Within r2SCAN+rVV10//rev-vdW-DF2, the reaction cyclo[C(CCH)CHCHCHCHCH]* → cyclo[C(CCH)CCHCHCHCH]* + H* on Mo(110) precovered with 10.7 O per nm² (1.12 nm² of surface per periodic cell) (remark: not checked against measurements; the layer rearranges into a higher form than its reference, and a lower one may exist; the layer rearranges into a lower form than its reference; the layer has a lower arrangement that the search missed) is found to have a reaction energy (each species adsorbed separately) of 0.29 eV. The etch step (*N)2(*NH)SiF + HF(g) → (*N)2SiF2···*NH2 (HF adding across the Si-N back bond (to *NH); biaxially strained by -4%) on β-Si3N4(0001) surface with 6.0 NH2 groups and 6.0 NH groups per nm² (computational cell spanning 1.38 nm² in the surface plane) was studied in r2SCAN+rVV10, where its highest occupied level of the slab (before the step, relative to vacuum) equals -4.30 eV, its lowest unoccupied level of the slab (before the step, relative to vacuum) equals -0.59 eV and its change in the cell's outward dipole (at the transition state, from the surface before the step) equals -0.20 e Å. Within RPBE//rev-vdW-DF2, the reaction H2O* + O* → 2 OH* on Si-terminated tetragonal WSi2(112) (remark: the surface itself rearranges; a lower minimum lies just before the saddle; the top lies below the separated reactants or products) is found to have an activation barrier from the separately adsorbed reactants of -0.21 eV. the gas-phase dissociative electron attachment e⁻ + P(NMe2)2 → P(NMe2) + NMe2⁻ was studied in B2GP-PLYP-D3(BJ)//ωB97X-D3(BJ) (remark: not checked against measurements), where its thermochemical threshold energy at 0 K equals 2.31 eV. Within r2SCAN+rVV10, a tetragonal P4mm PbTiO3(001) ferroelectric capacitor with Pt(001) electrodes under short-circuit boundary conditions (17 cation planes thick, ending in PbO, fcc Pt strained to fit the film, single domain, with Ba in place of all the outermost cations at its top interface, polarized toward the top interface, planes counted from the interface that the polarization points away from) (remark: not checked against measurements) is found to have a mean cation Bader charge in cation plane 13 of 1.43 e, a mean cation Bader charge in cation plane 14 of 2.31 e, a mean cation Bader charge in cation plane 15 of 1.43 e, a mean cation Bader charge in cation plane 16 of 2.28 e and a mean cation Bader charge in cation plane 17 of 1.52 e. the gas-phase dissociative electron attachment e⁻ + TiCl(OMe)2 → TiCl(OMe) + OCH3⁻ was studied in CCSD(T)//ωB97X-D3(BJ) (remark: not checked against measurements), where its thermochemical threshold energy at 0 K equals 3.28 eV. Within transition-state theory on r2SCAN+rVV10, (benzene)(1,3-cyclohexadiene)ruthenium adsorbed on a full inhibitor layer of acetic acid (bound by AcOH → C2H3O2* + ½ H2; 7.6 per nm²) on bare ruthenium(0001) (A = 1.57 nm², P = 10 Pa) (remark: not checked against measurements; with estimated vibrations) is found to have a log10 of the equilibrium fractional coverage by the intact molecule, ignoring reactions (250 °C) of -10.7. Within DFT-HSE06, Mn replacing Ga (Mn(Ga)) in IGZO (P2/m) (ordered-cation model, ground-state structure for each q) (remark: not checked against measurements) is found to have a relaxation volume (charge -1, Fermi level at the valence band top) of 5.1 Å³ and a relaxation volume (charge -1, Fermi level at the conduction band bottom) of 1.4 Å³. wurtzite GaN doped with 16.7% B on the cation sites ((0001) film, in-plane biaxial strain -3%, a single quasi-random Ga40B8N48 configuration, best (lowest) unconstrained path found for reversing P in 48 f.u.) was studied in DFT (LDA) (remark: not checked against measurements), where its switching barrier equals 124.9 meV per formula unit. Within RPBE, Al–Ti vacancy pair in Al2Ti (Cmmm) (axes labelled so that a is shorter than b) (remark: the same calculation in r2SCAN missed its lab check on diffusion in compounds) is found to have an effective formation energy (stoichiometric crystal at 300 °C) of 2.73 eV. Within rev-vdW-DF2, C6H5NH2 on clean Pt(111) (adsorbed as the whole molecule, 0.94 per square nanometre) is found to have a shortest bond from adsorbate C to surface Pt of 2.15 Å. Within ωB97M-V/SMD//B3LYP-D4, the aqueous cleavage of the Si-O bond of Si(OH)-O at a corner of the prism Si6O9, on the edge between its two triangles, whose other corners bear H (a cluster model of SiO2) by acid hydrolysis with H3O⁺ (plus 3 explicit H2O, etchant conc. 1 M, proceeding associatively) (remark: this method missed its lab check; probably too high, as the hydronium must stay beside the bond) is found to have a Gibbs energy barrier at 25 °C (largest rise from the reactants or any minimum reached first) of 99.0 kJ/mol, a log10 of the Eyring rate per bond in s⁻¹ (25 °C, 1 mol/L of etchant) of -4.5 and a log10 of the second-order Eyring rate constant per bond in L mol⁻¹ s⁻¹ (25 °C, dilute limit) of -4.5.